DFT results

Calculations on gaseous PtI3 (name: platinum triiodide) with ωB97M-V//ωB97X-D3(BJ) (remark: not checked against measurements) yield a vertical ionization energy of 8.77 eV and an adiabatic electron affinity of 4.12 eV.
Calculations on gaseous CHFI2 (name: fluorodiiodomethane) with CCSD(T)//ωB97X-D3(BJ) yield a vertical ionization energy of 9.47 eV.